DFT results

tetragonal Y<sub>2</sub>Pt<sub>2</sub>In [P4/mbm] by r²SCAN -> net magnetic moment μ 0.00 μB/atom
Ti8O13 [R-3] by HSE06 -> computed energy band gap 1.49 eV
Cr4SiS8 [F-43m] by r2SCAN+U -> E<sub>form</sub> -0.81 eV/atom
Au2V2O7 [P-1] by r2SCAN+U -> net magnetic moment μ 0.00 μB/atom
Ba4Sr2Lu3Bi3O18 [Cm] by r2SCAN, of the electrons alone, at long wavelengths -> n<sub>max</sub> − n<sub>min</sub> 0.016, refractive index n 2.130
monoclinic neodymium orthotantalate (NdTaO<sub>4</sub>) [P2<sub>1</sub>/c] by HSE06 (remark: 4f moments left out) -> net magnetic moment μ 0.00 μB/atom
VSe2 [P-6m2] by r2SCAN+rVV10 -> theoretical density 5.63 g cm⁻³, E<sub>compound</sub> − E<sub>competing</sub> phases 6 meV per atom, cohesive energy 4.30 eV/atom
GdRh [Pm-3m], (211) surface by r²SCAN -> γ<sub>surf</sub> 1.29 J/m²